When Li2AgAl3Te6 (P31m) is calculated with HSE06 hybrid DFT, the computed band gap is 0.99 eV.
We ran DFT-LDA on monoclinic In2AlP3 (Cm, #8) and found that its computed band gap is 0.00 eV.
We ran DFT (PBEsol) on orthorhombic Zr2Ni2Sn (Cmmm, #65) ((010) in-plane biaxial strain of +1.5%, no out-of-plane cell relaxation) and found that its computed band gap is 0.00 eV.
When hexagonal zinc telluride (P6_422, #181) (-2.4% axial strain along [1-100] at fixed cross-section) is calculated with GW (G0W0@r²SCAN), the computed band gap is 1.46 eV. In the lab, unstrained ZnTe (phase not stated) shows a band gap of 2.26 eV (300 K, direct; zincblende and wurtzite not distinguished).
We ran DFT-LDA on hexagonal magnesium boron nitride (uniaxial strain ∥ [1-100]: +3%) and found that its computed band gap is 1.11 eV.
We ran HISS on wurtzite boron phosphide (-3.6% axial strain along [0001] at fixed cross-section) and found that its computed band gap is 1.96 eV. In the lab, unstrained BP (F-43m) shows a band gap of 2.02 eV.
When hexagonal CaCu2Zn3 (P6/mmm, #191) is calculated with HSE06 hybrid DFT, the computed band gap is 0.00 eV.
When monoclinic GaAl3As2PSb (Pm, #6) (biaxially strained by +1% in the (001) plane) is calculated with M11, the computed band gap is 4.96 eV.
We ran HSE06 hybrid DFT on triclinic ZrTi4Mn (P-1, #2) and found that its computed band gap is 0.00 eV.
We ran HSE06 hybrid DFT on InGa2AuAs4 (Pmm2) and found that its computed band gap is 0.00 eV.
When tetragonal CuAl3P2Se2 (P-4m2, #115) is calculated with r²SCAN+rVV10, the computed band gap is 1.16 eV.
We ran SCAN0 on orthorhombic MgB2C2 (Pnnm, #58) (under +1.8% shear between [010] and [001]) (remark: doubtful: the step to a band edge, which was taken from another method's bands, may not hold here) and found that its computed band gap is 3.14 eV.
When pyrochlore yttrium hafnate (Fd-3m, #227) is calculated with SCAN+rVV10, the computed band gap is 3.84 eV.
We ran HSE06 hybrid DFT on ZrTi2Pd (P4/mmm) and found that its computed band gap is 0.00 eV.
We ran DFT (PBEsol) on tetragonal TiRh2Cu (P4/mmm, #123) and found that its computed band gap is 0.00 eV.
When tetragonal ZnPbAs2 (I-42d, #122) is calculated with r2SCAN meta-GGA, the computed band gap is 0.00 eV.
We ran evGW@r²SCAN on zinc-blende AlAs (F-43m) and found that its computed band gap is 2.40 eV. Experiment gives it a band gap of 2.2 eV (zinc blende, 300 K).
We ran DFT-LDA on rhombohedral Sr4OSe3 (R-3m, #166) and found that its computed band gap is 1.96 eV.
When Ba2AlTaO6 (P4/mmm) is calculated with HSE06 hybrid DFT, the computed band gap is 2.34 eV.
We ran r2SCAN meta-GGA on monoclinic In4AlGaN6 (Pm, #6) (+2% axial strain along [100] at fixed cross-section) and found that its computed band gap is 0.42 eV.
When rhombohedral CdPbF6 (R-3, #148) is calculated with MN12-SX, the computed band gap is 3.91 eV.
We ran HSE06 hybrid DFT on tetragonal CaVNiAs2 (I-4m2, #119) (lattice parameters set to SrVNiAs2 values) and found that its computed band gap is 0.00 eV.
We ran M08-SO on hexagonal YAgO2 (P6_3/mmc, #194) and found that its computed band gap is 6.60 eV.
We ran MGGAC on rhombohedral Cd5ZnSSe5 (R3, #146) (biaxially strained by +0.5% in the (0001) plane) and found that its computed band gap is 2.02 eV.
When rhombohedral KInC2O6 (R-3, #148) is calculated with HSE12s, the computed band gap is 5.82 eV.
When Y2AlInI8 (P-1) is calculated with HSEsol+SOC, the computed band gap is 1.33 eV.
We ran DD-RSH-CAM on rhombohedral Ca3Zn3BiAs2H3 (R3, #146) (lattice parameters set to Ca3Zn3BiSb2H3 values) and found that its computed band gap is 1.68 eV.
We ran TASK on cubic Cs2LiAlCl6 (Fm-3m, #225) and found that its computed band gap is 6.47 eV.
We ran LC-ωPBE on tetragonal Rb2VF4 (I4/mmm, #139) (biaxially strained by -1% in the (001) plane) and found that its computed band gap is 8.92 eV.
We ran OFR2 on tetragonal KO4Cl (I-42m, #121) and found that its computed band gap is 5.63 eV. In experiments on KO4Cl (Pnma), the band gap is 6.0 eV (approximate value).
When rhombohedral CaCu2Sn (R-3m, #166) is calculated with HSE06 hybrid DFT, the computed band gap is 0.00 eV.
We ran r2SCAN meta-GGA on rhombohedral Ba2AuO2F (R-3m, #166) (lattice parameters set to Ba2AgO2F values) and found that its computed band gap is 2.78 eV.